monoclinic Sc4NS (C2/m, no. 12), C_S, site fraction 1/6 by LDA -> density of states within about 0.4 eV of the Fermi energy 0.703 states/eV per atom
D019 Ni3In, Sb_In, site fraction 1/6 by vdW-DF-cx -> density of states within about 0.4 eV of the Fermi energy 1.210 states/eV per atom, maximum spin magnetic moment on a single atom 0.001 μB
Bi4As3 (R-3m) by HISS -> density of states within about 0.4 eV of the Fermi energy 0.446 states/eV per atom
cubic Ca2PtPd (Fm-3m, no. 225), Ni_Pd, site fraction 1/8 by HSE06 -> density of states within about 0.4 eV of the Fermi energy 0.232 states/eV per atom
cubic SrMgRh4 (F-43m, no. 216), Cu_Rh, with 3.12% copper by HSE12 (remark: doubtful: the average over energy may be far from the value at the Fermi level itself, and can even change the other way) -> density of states within about 0.4 eV of the Fermi energy 0.443 states/eV per atom
tetragonal Ti3Pd5 (P4/mmm, no. 123), Pb_Ti (next to 10 Pd and 4 Ti), site fraction 1/12 by optB88-vdW -> density of states within about 0.4 eV of the Fermi energy 0.836 states/eV per atom
orthorhombic LaCo4Si (Cmmm, no. 65) by LDA -> density of states within about 0.4 eV of the Fermi energy 1.448 states/eV per atom, spin polarisation near the Fermi level -55.08 %, maximum spin magnetic moment on a single atom 0.872 μB
tetragonal La2Ni3PtSi4 (P-4m2, no. 115) by HSE06 -> density of states within about 0.4 eV of the Fermi energy 0.418 states/eV per atom